Calculated properties

Crystal & Symmetry & Case & Theory & Result \\
\hline
Ni$_{2}$La$_{5}$Ge$_{5}$ & #12 & - & r2SCAN & bulk resistivity times mean free path along the axis where the product is largest 50.1 ×10⁻¹⁶ Ω m² \\
Pd2InTe & P21/c & - & r2SCAN & DOS at E$_{F}$ with SOC 0.28 per eV per atom \\
VWCo6 & P-6m2 & - & r2SCAN & ε$_{2}$^inter(3 eV) 30; ε$_{2}$^inter(5 eV) 8.8 \\
IrZrYO$_{6}$ & #163 & - & r2SCAN & electron effective mass m* 9.80 m₀ \\
KZrHP$_{2}$O$_{8}$ & #13 & - & r2SCAN & electron DOS mass m$_{de}$ 3.0 m₀; conduction-band effective DOS at 300 K 1.3e+20 cm⁻³; energy distance from the lowest conduction band to the next 0.00 eV; effective mass of a hole (m*$_{h}$) 8.9 m₀; hole density-of-states effective mass 12 m₀; effective density of states in the valence band at 300 K 1e+21 cm⁻³ \\
BeK$_{2}$H$_{4}$ & #62 & - & r2SCAN & effective electron mass in the b direction 0.63 m₀; m$_{e}$* along a 0.63 m₀; electron m* (∥ c) 2.0 m₀ \\
NpPb$_{2}$TlCl$_{8}$ & #47 & - & r2SCAN+rVV10 & effective density of states in the valence band at 300 K 9.3e+20 cm⁻³; energy separation to the next valence band of the same spin 0.05 eV; splitting between the highest spin-up and highest spin-down valence states 1.12 eV \\
AgRu$_{3}$Sc$_{4}$ & #166 & - & r2SCAN & single-crystal elastic constant C11 209 GPa; single-crystal elastic constant C12 96.2 GPa; single-crystal elastic constant C13 100 GPa; single-crystal elastic constant C33 207 GPa; single-crystal elastic constant C44 63.2 GPa; single-crystal elastic constant C14 9.9 GPa \\
Ti$_{8}$LiO$_{16}$ & #1 & - & r2SCAN+U & μ_0M_s 0.044 T \\
Mg2Ti & P-3m1 & - & r2SCAN & real part of the dielectric function at 633 nm -28; imaginary part of the relative permittivity at 633 nm 23 \\
Ir$_{9}$Ti$_{2}$Sc & #123 & 193Ir nuclear gamma resonance (NGR) spectrum & r2SCAN & site-averaged isomer shift δ$_{IS}$ (rel. to Ir metal) 0.72 mm/s \\
Hf3TiO8 & I-42m & - & r2SCAN shifted to the HSE06 gap & direct absorption onset at α = 1 μm⁻¹ 5.39 eV; calculated offset of the absorption onset above the band gap 0.23 eV; direct absorption onset at α = 10 μm⁻¹ 5.51 eV; α$_{dir}$(589 nm) 0.00 per μm; ideal solar cell efficiency η (thickness L = 0.5 μm, direct absorption) 0.0 % \\
Na$_{2}$CsBSe$_{3}$ & #59 & - & r2SCAN+rVV10 shifted to the HSE06 gap & long-wavelength refractive index 2.00; ε$_{inf}$ 4.02; refractive index at a wavelength of 589 nm 2.10; birefringence in the long-wavelength limit 0.243; refractive-index anisotropy at 589 nm 0.298; constringence 14 \\
Ca2Pd3Ge2 & C2/m & - & r2SCAN & E$_{form}$ -0.75 eV per atom \\
CeCuMgS3 & P21/m & - & r2SCAN & electron effective mass m* 0.70 m₀ \\
EuRu$_2$As$_2$ & I4/mmm, no. 139 & - & r2SCAN & Bader partial charge averaged over Eu sites 1.40 e; Bader partial charge averaged over Ru sites -0.28 e; Bader partial charge averaged over As sites -0.42 e \\
Zn$_{4}$Au$_{2}$La & #136 & - & r2SCAN & Bader partial charge averaged over La sites 1.61 e; Bader partial charge averaged over Au sites -1.22 e; Bader partial charge averaged over Zn sites 0.21 e \\
Al$_{6}$ZnAg$_{5}$ & #12 & - & r2SCAN & average QTAIM atomic volume of Ag 20.3 Å³; average QTAIM atomic volume of Zn 16.7 Å³; average QTAIM atomic volume of Al 12.9 Å³ \\
CaLa3Zn2 & Pmc21 & - & r2SCAN & shortest La–Zn distance 3.05 angstrom; shortest Ca–Zn distance 3.18 angstrom \\
AuPd$_{3}$Ba$_{2}$Sb$_{4}$ & #115 & - & r2SCAN+rVV10 & principal component of the electric field gradient at the barium site 1.46 ×10²¹ V/m²; EFG asymmetry (Ba) 0.85; Ba quadrupolar coupling magnitude 8.31 MHz; highest ν$_{NQR}$(Ba) 4.63 MHz \\
ScGa & Cmcm & - & r2SCAN & electronic DOS at the Fermi energy 0.65 per eV per atom \\
Cu2Sn & P4/nmm & - & r2SCAN & K$_{0}$ 105 GPa \\
SnNa$_{2}$TeO$_{6}$ & #163 & - & r2SCAN & m$_{h}$* (ab plane) 9.5 m₀; m*$_{h}$,∥c 47 m₀ \\
In$_{3}$Au$_{7}$ & #165 & - & r2SCAN & number of 5d electrons per gold atom in filled states 9.7; occupied Au 5d band center relative to the Fermi level -4.86 eV; number of 5s electrons per indium atom in filled states 1.4; occupied In 5s band center relative to the Fermi level -6.04 eV; number of 5p electrons per indium atom in filled states 2.3; occupied In 5p band center relative to the Fermi level -4.11 eV \\